DFT results

| Crystal | Case | Functional | Remark | Result |
|---|---|---|---|---|
| amorphous InGaZnO4 cooled from the melt at 270 K/ps | Ga atom (bonded to 4 O; 3.15 Å from the defect) at interstitial H (charge -1; as a hydroxyl; nearest metals Zn at 2.4 Å, Zn at 2.5 Å, In at 2.7 Å, In at 2.8 Å and Ga at 3.2 Å) | r2SCAN meta-GGA | such values missed their lab check; a learned potential made the glass; metals trap two of the electrons, and in HSE06 such forms are almost never as stable as charge +1 | quadrupole interaction constant C_Q of the ⁷¹Ga nucleus 15.8 MHz; asymmetry parameter η of the electric field gradient tensor 0.35 |
| α-quartz SiO2(10-10) with 7.6 vicinal silanols per nm² | etch step (*O)3Si(OH) + HF(g) → (*O)3SiF + H2O(g) (HF replacing OH, with a neighbouring group of the surface as the proton's relay), 1.31 nm² cell | transition-state theory on RPBE//r²SCAN+rVV10 | r2SCAN+rVV10 missed its lab check on barriers; a higher saddle may lie on the way | log10 of the elementary-step rate per free surface site in s⁻¹ from the gas at p = 1 Torr and T = 25 °C -30.5; log10 of the elementary-step rate per free surface site in s⁻¹ from the gas at p = 1 Torr and T = 250 °C -16.5; log10 of the elementary-step rate per free surface site in s⁻¹ from the gas at p = 1 Torr and T = 600 °C -9.0; log10 k (k in s⁻¹, reaction from the adsorbed state, 25 °C) -25.1; log10 k (k in s⁻¹, reaction from the adsorbed state, 250 °C) -9.0; log10 k (k in s⁻¹, reaction from the adsorbed state, 600 °C) -0.5 |